[r²SCAN+rVV10] BaAgBSe3 [C2/m] (remark: has imaginary modes; without LO-TO splitting): highest phonon wavenumber at q = 0 (without LO–TO splitting) = 738 cm⁻¹
[r2SCAN] Ba3SrTi4O12 [I4mm] (remark: has imaginary modes; without LO-TO splitting): highest phonon wavenumber at q = 0 (without LO–TO splitting) = 768 cm⁻¹
[r²SCAN+rVV10] As2BaTi [Cmcm] (remark: has imaginary modes; without LO-TO splitting): highest phonon wavenumber at q = 0 (without LO–TO splitting) = 325 cm⁻¹
[r2SCAN] N3NaSi2 [Cmc2_1] (remark: without LO-TO splitting): highest phonon wavenumber at q = 0 (without LO–TO splitting) = 1120 cm⁻¹
[r²SCAN+rVV10] MgSe7Y4 [Cm] (remark: without LO-TO splitting): highest phonon wavenumber at q = 0 (without LO–TO splitting) = 250 cm⁻¹
[r²SCAN+rVV10] VC10N2H8F3 [I222] (remark: without LO-TO splitting): highest phonon wavenumber at q = 0 (without LO–TO splitting) = 3181 cm⁻¹
[r2SCAN] CaF2-type cobalt disilicide (remark: without LO-TO splitting): highest phonon wavenumber at q = 0 (without LO–TO splitting) = 348 cm⁻¹
[r2SCAN] BiMg2O6Y [R3] (remark: without LO-TO splitting): highest phonon wavenumber at q = 0 (without LO–TO splitting) = 621 cm⁻¹